DFT results

Randomly placed Ir atoms on Ni sites in AlNi (space group Pm-3m) (6% of Ni sites, equivalent to 2.8 per 100 total lattice sites) was studied in PBEsol, where its typical distance from Ir to the nearest Ir equals 4.52 Å, its typical distance from Ir to the nearest Ni equals 2.84 Å, its typical distance from Ir to the nearest Al equals 2.52 Å, its typical distance from Ni to the nearest Ni equals 2.84 Å, its typical distance from Ni to the nearest Al equals 2.47 Å and its typical distance from Al to the nearest Al equals 2.83 Å.